Calculated properties

a-InGaZnO$_4$ model prepared by cooling at 3 K/ps, In atom (bonded to 6 O at 2.03 to 2.34 Å), defect-free, melt-quenched sample 4 | r²SCAN with semicore states (remark: such values missed their lab check, which had only other elements; a learned potential made the glass) | ¹¹⁵In quadrupole coupling C_Q (eQV_zz/h) -374 MHz